At the PET-OMAD-S (machine-learned potential) level, Al$_4$Sb$_3$As (space group P$\bar{4}$3m, #215) shows a K$_0$ of 54 GPa. At the MACE-MPA-0 (machine-learned potential) level, LaCo$_4$Ni (space group Cmmm, #65) shows an E$_{form}$ of -0.06 eV/atom.